otherwise H-covered Ge(001) with a (2×1) reconstruction, reaction SiHCl3(g) → SiHCl2* + Cl* (dissociative adsorption; SiHCl2 goes to the Ge atom and Cl to the B atom) at the two atoms of one dimer (bare Ge and bare B), 2.56 nm² slab cell
functional: rev-vdW-DF2//r2SCAN+rVV10
remark: r2SCAN+rVV10 missed its lab check on barriers; its electronic state is in doubt
reverse barrier: 1.42 eV

α-cristobalite SiO2(101) with 4.9 single silanols per nm², reaction O-H* + ZrCp(NMe2)3 → O-Zr(NMe2)3* + CpH (first ligand exchange), 1.63 nm² cell
functional: HSE06-D3(BJ)//r2SCAN+rVV10 with a ωB97M-V cluster correction
remark: r2SCAN+rVV10 missed its lab check on barriers; a barrierless path may exist; a higher saddle may lie on the way; other bonds change too
reverse barrier (from the adsorbed products): 1.44 eV

Si dangling bond with three Si back-bonds in the near-interface region of Si(001) covered by Al₂O₃, 0.9 Å into the Si from interface 1, the upper (001) face of Si against Al2O3, total charge -1, reaction: Si-H + H in a bond of the channel → bare Si + H2
functional: HISS
remark: one path at one site in one model; the atom ends bonded to another, not bare; the bonds that change differ from those named; the products have a lower arrangement; the same calculation in HSE06 missed its lab check
reverse barrier: 1.29 eV
reaction energy (final less initial state): 1.03 eV

Si0.5Ge0.5(100)-(2×1), with one F on each dimer atom, etch step (*Si)SiF3 + *Ge-F → *Si-*Ge + SiF4(g), where the two that stay were already bonded before the step (SiF4 leaving, with a neighbour's F; once the site has reacted with 2 F2), at the Si that starts bonded to F at 1.56, F at 1.58, F at 1.60 and Si at 2.33 Å, whose 2.33 Å bond breaks, 1.22 nm² cell
functional: rev-vdW-DF2//r2SCAN+rVV10
remark: r2SCAN+rVV10 missed its lab check on barriers; may include the relief of strain in an etched pit; one random arrangement of the alloy
reverse barrier (from the adsorbed products): 0.92 eV

β-Si₃N₄(10-10) (NH₂: 4.5 nm⁻², NH: 4.5 nm⁻²), etch step (*N)3Si(NH2) + HCl(g) → (*N)2SiCl(NH2) + *NH (HCl breaking the Si-N back bond), periodic slab with a lateral area of 1.32 nm²
functional: r2SCAN+rVV10
remark: this method missed its lab check on barriers; a higher saddle may lie on the way; the saddle covers only a later part of the step; the saddle covers only part of the step
reverse barrier: 0.27 eV

clean GaAs(001)-c(4×4)β, reaction Sb(CH3)3(g) → Sb(CH3)2* + CH3* (dissociative adsorption) at the two atoms of one dimer (bare As and bare As), the dimer is the middle one of its block, 1.28 nm² cell
functional: r2SCAN+rVV10
remark: this method missed its lab check on barriers; one fragment hasn't reached its own site; other bonds change too
reverse barrier: 1.50 eV

N vacancy near the interface of a Si₃N₄ layer on the polar faces of Al₀.₂₅Ga₀.₇₅N, 5.9 Å into the Al0.25Ga0.75N from interface 2, the N face, (000-1), of Al0.25Ga0.75N against Si3N4, total charge +1, reaction: the N vacancy + H2 → 2 H on its cations
functional: r2SCAN
remark: one path at one site in one model; not checked against measurements
reverse barrier: 2.23 eV

regular oxygen atom near the interface of HfO₂ on silicon(001), 1.2 Å into the amorphous HfO2 from interface 2, the lower (001) face of Si against HfO2, total charge +1, reaction: H in a bond of the channel → H on the interface's O
functional: HISS
remark: one path at one site in one model; not checked against measurements
reverse barrier: 2.08 eV

non-defective Hf–O bond near the amorphous HfO₂/1L-MoS₂ interface, 2.1 Å into the amorphous HfO2 from interface 1, total charge 0, reaction: Hf-O + HF → Hf-F + H-O
functional: HSE06+D3(BJ)
remark: one path at one site in one model; a doubtful saddle; no saddle lies above both ends; not checked against measurements
reverse barrier: 1.31 eV

β-Mo₂N (001), clean surface, etch step *NH + HBr(g) → Br (on 3 Mo) + *NH-H (HBr splitting its H-Br bond; once the site has reacted with 1 HBr), lateral cell area of 1.44 nm²
functional: RPBE//r2SCAN+rVV10
remark: not checked against measurements; a barrierless path may exist; a higher saddle may lie on the way; a lower path may exist; its electronic state is in doubt; r2SCAN+rVV10's magnetism here may be an artefact; the saddle covers only a later part of the step; the saddle covers only part of the step; the surface is metastable, as it has a lower form
reverse barrier: 0.88 eV

unsaturated bond on a C atom bonded to three Si atoms, close to the interface of SiO₂ on the polar faces of 4H-SiC, model 3, 0.8 Å into the 4H-SiC from interface 2, the C face, (000-1), of 4H-SiC against SiO2, total charge 0, reaction: C-H → bare C + H on a nearby anion
functional: r2SCAN
remark: one path at one site in one model; the end is hardly a minimum; the same calculation in HSE06 missed its lab check
reverse barrier: 0.02 eV
reaction energy (final less initial state): 2.96 eV

Si(111) with one F bonded to every outermost Si atom, etch step (*Si)SiF3 + Cl(g) → *Si• + SiClF3(g) (Cl• breaking the last Si-Si back bond; once the site has reacted with 2 F2), lateral cell area of 1.15 nm²
functional: rev-vdW-DF2//r2SCAN+rVV10
remark: r2SCAN+rVV10 missed its lab check on barriers; an adsorbed atom starts beneath the surface; its electronic state is in doubt; semilocal DFT tends to lower or remove radicals' barriers
reverse barrier (from the adsorbed products): 3.01 eV
overall barrier (largest rise from any state to a later one, desorption included): 0.31 eV

otherwise bare GaN(10-10), reaction Zn(C2H5)2(g) + NH2* → NH(ZnC2H5)* + C2H6(g) (exchange with a surface group; the two bonds swap partners) at a surface Ga atom, neighbouring N site occupied by H, cell area 1.32 nm²
functional: r2SCAN+rVV10
remark: not checked against measurements; a barrierless path may exist; a higher saddle may lie on the way; the saddle covers only a later part of the step; the saddle covers only part of the step
reverse barrier (from the adsorbed products): 0.43 eV

hydroxylated monoclinic HfO₂(-111) with 2.3×10¹⁴ cm⁻² terminal and 2.3×10¹⁴ cm⁻² bridging OH groups, reaction OH* + CF3COOH → O2CCF3* + H2O (surface group's replacement), 1.31 nm² slab cell
functional: r2SCAN+rVV10
remark: not checked against measurements; a barrierless path may exist; a higher saddle may lie on the way; the saddle covers only a later part of the step; the saddle covers only part of the step; the saddle may be that of another motion
reverse barrier (from the adsorbed products): 0.32 eV

Ge dangling bond with three Ge back-bonds in the near-interface region of Ge(001) covered by GeO₂, 1.5 Å into the Ge from interface 2, total charge -1, reaction: Ge-H + H in a bond of the channel → bare Ge + H2
functional: HSE06
remark: one path at one site in one model; the bonds that change differ from those named; may include a change elsewhere in the stack; the products have a lower arrangement; not checked against measurements
reverse barrier: 1.40 eV
reaction energy (final less initial state): -0.06 eV

V_O defect in the vicinity of the interface between HfO₂/SiO₂ and Si₀.₅Ge₀.₅(001) coherently strained to Si, 0.3 Å into the Si0.5Ge0.5 from interface 1, the upper (001) face of Si0.5Ge0.5 against SiO2, total charge +1, reaction: Si-H-Si → Si-Si + H on a nearby anion
functional: HISS
remark: one path at one site in one model; the products have a lower arrangement; not checked against measurements
reverse barrier: 1.55 eV
reaction energy (final less initial state): 0.85 eV